{"compound": "rock salt AlN with In on 16.7% of the cation sites", "system": "stress-free, one quasi-random Al40In8N48 cell", "method": "r2SCAN+rVV10", "remark": "this method missed its lab check", "ΔE relative to wurtzite [meV per formula unit]": 469.4}
{"compound": "Ga-substituted Al0.75Sc0.25N in the rocksalt structure (Ga cation-site fraction 50%)", "system": "fully relaxed Ga24Sc12Al12N48 supercell, one special quasi-random structure", "method": "r2SCAN+rVV10", "remark": "this method missed its lab check", "ΔE relative to wurtzite [meV per formula unit]": 383.1}
{"compound": "Mg/Hf co-doped zinc-blende AlN (16.7% Mg and 16.7% Hf, as fractions of cation sites)", "system": "fully relaxed Al32Mg8Hf8N48 supercell, one special quasi-random structure", "method": "DFT (LDA)", "remark": "not checked against measurements", "ΔE relative to wurtzite [meV per formula unit]": 55.6}
{"compound": "Yb-substituted GaN in the rocksalt structure (Yb cation-site fraction 25%)", "system": "fully relaxed Ga36Yb12N48 supercell, one special quasi-random structure", "method": "r2SCAN+rVV10", "remark": "this method missed its lab check", "ΔE relative to wurtzite [meV per formula unit]": 517.4}